Computed values

Formula, Case, Functional, Remark, "Mean ICOHP per F-Si bond, added F with 1 Si neighbors [eV]", Mean F-Si bond order (ICOBI) for added F bonded to 1 Si
"reconstructed, initially bare β-Si₃N₄(0001) surface with 0.7 HF/nm² adsorbed", 1.50 nm² surface cell, r2SCAN+rVV10, from a provisional projection, -9.00, 0.68